{"formula": "ordered MgSe0.4Te0.6", "sg": "C2/m, monoclinic", "case": "(100) facet, 18.3 Å thick film", "xc": "PBE0@PBE", "calculated lowest direct bandgap [eV]": 2.549}
{"formula": "Zr3N4", "sg": "I4_1/amd, tetragonal", "case": "Si_N center, 1/16 substitution", "xc": "PBEsol", "remark": "doubtful: it includes the strain energy of another functional's geometry", "ΔE_sub [eV]": 4.41}
{"formula": "Li3AgCl3Br", "sg": "I4mm, tetragonal", "xc": "PBE", "calculated lowest direct bandgap [eV]": 3.231}
{"formula": "SnSSe", "sg": "Cm, monoclinic", "case": "2D sheet, 2 ML", "xc": "SevenNet-l3i5+D3(BJ) (machine-learned potential)", "cleavage energy E_cl [J/m²]": 0.33}
{"formula": "MoSiO4", "sg": "Cmmm, orthorhombic", "xc": "PBEsol", "bulk modulus K [GPa]": 294}
{"formula": "ZrSe2", "case": "2D sheet", "xc": "PBE", "length of lattice vector a [Å]": 3.797, "avg. NN distance r_NN [Å]": 2.704, "thickness between the outermost atoms [Å]": 3.167, "mean nearest-neighbour (NN) distance of zirconium for a coordination number of 6 [Å]": 2.704}
{"formula": "Hg2Al3InSe8", "sg": "C2", "xc": "PET-OMAD-S (machine-learned potential)", "bulk modulus K [GPa]": 33}
{"formula": "Ti2WSi6", "case": "(100) slab, ~8 Å thick ({001} of the parent tetragonal lattice), outermost Si replaced by Al", "xc": "PBE", "N(E) within ~0.2 eV of E_F [states/eV per atom]": 0.334}
{"formula": "ScInGa2O6", "sg": "P-3m1, trigonal", "case": "(10-10) facet, 8.6 Å thick film", "xc": "PBE", "calculated lowest direct bandgap [eV]": 1.921}
{"formula": "ZrSiS", "sg": "P4/nmm, tetragonal", "case": "Sn_Zr center, -2.4% (001) epitaxial strain, dopant fraction 1/8", "xc": "LDA", "remark": "doubtful: it includes the strain energy of another functional's geometry", "ΔE_sub [eV]": 5.23}
{"formula": "diamond cubic Si", "sg": "Fd-3m", "case": "(111) surface, 6.3 Å film, hydrogen-capped", "xc": "PBEsol", "z_max − z_min of the non-H nuclei in the slab [Å]": 3.869, "shortest distance between non-H atoms [Å]": 2.348}
{"formula": "rock-salt BaSe", "sg": "Fm-3m", "xc": "PBE", "Voigt–Reuss–Hill shear modulus [GPa]": 21.19, "Hill Young's modulus E_H [GPa]": 53.14, "elastic tensor component C11 [GPa]": 80.02, "elastic tensor component C12 [GPa]": 13.92, "elastic tensor component C44 [GPa]": 15.62, "ν_VRH": 0.254}
{"formula": "chalcopyrite ZnGeP2", "sg": "I-42d", "xc": "HSE06", "calculated lowest direct bandgap [eV]": 2.122, "experiment": "smallest direct gap 2.37 eV (chalcopyrite, 300 K, A transition, pseudodirect material)"}
{"formula": "OsSbSe", "sg": "P21/c", "case": "(001) surface, 11.8 Å film", "xc": "PBEsol", "work function φ [eV]": 4.66}
{"formula": "Ag2CO3", "sg": "P21/m", "case": "(001) surface, 4.9 Å film", "xc": "HSE06@PBE", "calculated E_gap [eV]": 2.90, "experiment": "bulk Ag2CO3 (monoclinic, P21/m): band gap 2.5 eV"}
{"formula": "rocksalt NaH", "case": "(110) facet, 8.5 Å thick film", "xc": "r2SCAN", "film thickness (nucleus to nucleus) [Å]": 6.628, "separation of the closest pair of atoms [Å]": 2.291}
{"formula": "ordered In0.5Ga0.5P0.5As0.5", "sg": "P3m1, trigonal", "case": "(11-20) facet, 4.1 Å thick film", "xc": "HSE06@PBE", "electron affinity (EA) [eV]": 3.42}
{"formula": "Ca3MnO4", "sg": "C2/m", "case": "(010) surface, 8.3 Å film", "xc": "PBE+U", "electron affinity (EA) [eV]": 0.85}
{"formula": "CuH2", "sg": "P4_2/mnm, tetragonal", "xc": "PET-MAD-S 1.6 (machine-learned potential)", "cell volume per atom [Å³ per atom]": 7.1}
{"formula": "HfTi2N3", "sg": "P-3m1", "case": "neutral Hf vacancy, 24-atom cell", "xc": "r2SCAN+rVV10", "N(E) within ~0.4 eV of E_F [states/eV per atom]": 0.337}
{"formula": "WCu", "sg": "P4/mmm, tetragonal", "case": "neutral V_W center, in-plane strain: -3% biaxial, plane: (001), cell size: 32 atoms, μ_W at the W-rich limit", "xc": "MACE-MPA-0 (machine-learned potential)", "E_form [eV]": 0.22}
{"formula": "CoB", "sg": "Pnma, orthorhombic", "case": "(001) facet, 7.7 Å thick film", "xc": "LDA", "avg. NN distance r_NN [Å]": 1.891, "film thickness (nucleus to nucleus) [Å]": 6.513, "separation of the closest pair of atoms [Å]": 1.723}
{"formula": "Ba3Zr2O7", "sg": "I4/mmm", "xc": "r2SCAN+rVV10", "calculated largest eigenvalue gap in the neighborhood of the Fermi level [eV]": 3.691, "calculated energy separation between the highest filled and lowest empty states [eV]": 3.691}
{"formula": "ordered Cd0.5Zn0.5O", "sg": "P3m1, trigonal", "case": "(11-20) facet, 3.4 Å thick film", "xc": "PBE", "electron affinity (EA) [eV]": 4.37}